We ran r²SCAN on the (212) face of ThFeIr2 (space group P4/mmm, tetragonal) and found that its surface formation energy is 1.24 J/m^2. We ran r²SCAN+rVV10 on orthorhombic Ba2SiO4 (space group Pnma, orthorhombic) and found that its magnetization M is 0.00 μ_B/atom.